We ran r2SCAN+rVV10 on an Al atom (in C2H5Al; bonded to 2 C, and to 2 O of the surface) of the adsorbed product of the step O-AlMe2* + O → O-AlMe(CH2)* + OH (earlier: AlMe3 monomer binds at O-H and loses Me as CH4) on hydroxylated α-Al2O3(0001), with 15.3 bridging OH per nm² (coverage 0.73 per nm²) (remark: the product may have lower forms) and found that its shortest Al-C bond distance is 1.98 Å, its maximum Al–C bond length is 1.99 Å, its minimum Al–O bond distance to the substrate is 1.77 Å, its distance from Al to the farthest surface O atom bonded to it is 1.88 Å and its height h above the top non-H atom of the adsorbate-free slab is 1.4 Å.
We ran GGA-PBEsol on the band of the Ru-O stretch of O bonded to C and three Ru (2 modes per cell) at the reacting site after the step MeOH → OMe* + H* (MeOH dissociates at a bond to H) on Ru(0001) surface with a (2×2) overlayer of O in hcp hollows at 0.25 ML coverage (in-plane cell area of 1.0 nm²) (remark: such values missed their lab check in r2SCAN+rVV10; the product may have lower forms) and found that its harmonic freq. (intensity-weighted avg.) is 342 cm^-1.
We ran DD-PBE0 on HSE06 geometries on a pair made of a substitutional Au impurity and a substitutional In impurity in silicon (Si) (-1 charge state, S = 1/2, symmetry close to Cs) and found that its total spin-up minus spin-down population of the Au atoms is 0.16 electrons, its total spin-up minus spin-down population of the In atoms is 0.01 electrons and its total spin-up minus spin-down population of the Si atoms is 0.83 electrons.
We ran r²SCAN on an interstitial O2 molecule in amorphous Ga-Zn oxide (Ga:Zn = 2:1) (mean over sites beside voids, Fermi level at the conduction band minimum, against O2 gas) (remark: a learned potential made the glass; not checked against measurements, and a related check on crystals missed; without dispersion) and found that its ΔEf (charge 0) is 0.31 eV, its ΔEf (charge -1) is -0.41 eV and its ΔEf (charge -2) is -1.04 eV.